With HSE06@PBE, we obtain for Mo2SeS3 (space group P3m1) (+1.6% biaxial strain in the (0001) plane, other dimensions held) a computed minimum vertical band gap of 1.540 eV. With DFT (PBEsol), we obtain for ScBi2FeO6 (space group R3) (-0.5% biaxial strain in the (0001) plane) a largest single-site spin moment (m_max) of 3.938 Bohr magnetons, a ΔE vs. the undeformed cell of 0.705 meV/atom and a half-trace of the in-plane stress tensor (compression negative) of -1.492 GPa. With WC, we obtain for Fe2Pt3 (space group I4/mmm, No. 139) (fixed Fe2Ni3 cell) a net magnetization of 1.00 Bohr magnetons per atom. Calculations on O5WZr (space group Pm, No. 6) ((001)-plane biaxial strain: +2%) with GW (G0W0 from PBE) yield a computed bandgap energy of 1.96 eV. Calculations on tetragonal perovskite potassium niobate ((001)-plane biaxial strain: -2.4%) with RPBE yield a computed minimum vertical band gap of 2.596 eV. With hybrid DFT (HSE06), we obtain for As2GaIn (space group P3m1, No. 156) (+1.5% (11-20) biaxial strain, out-of-plane dimension fixed) a computed minimum vertical band gap of 0.176 eV. When unstrained Ga0.5In0.5As (alloy, F-43m) is measured, the band gap is 0.75 eV. With PW91, we obtain for Pb2ZrNbO6 (space group P4/mmm) a DOS near EF (about ±0.2 eV) of 0.328 states/eV per atom. Calculations on C2SiZr (space group P63mc, No. 186) with PET-OMAD-S (machine-learned potential) yield an incompressibility of 158 GPa.